DFT results

compound, space group, case, theory, result
SnNiCuAg, #31, -, MACE-MPA-0 (machine-learned potential), enthalpy of formation 0.01 eV per atom
In3P2As, #44, "(010) slab, d_slab = 18.9 Å", DFT (r2SCAN), electron affinity 4.23 eV